Formula & Case & Theory & Remark & Result \\
\hline
V_O–H complex with a single H in a-InGaZnO4 (quenched at 3 K/ps) & site-averaged & DD-PBE0 & a learned potential made the glass; not checked against measurements; in r2SCAN it would probably ionise first at some sites & lowest elementary-step migration energy of metal-bound H to another metal, charge +1 1.75 eV; lowest saddle-point energy relative to the metal-bound H state for a single hop to a hydroxyl, q = +1 1.39 eV \\
substitutional hydrogen on an oxygen site, H_O, in amorphous indium gallium zinc oxide (In:Ga:Zn = 3:2:1) & mean over 4 sites with 2 In + 1 Ga + 1 Zn around the site & HSE & a learned potential made the glass; not checked against measurements; in r2SCAN it would probably ionise first at some sites & lowest saddle-point energy relative to the metal-bound H state for a single hop to a hydroxyl, q = +1 1.77 eV \\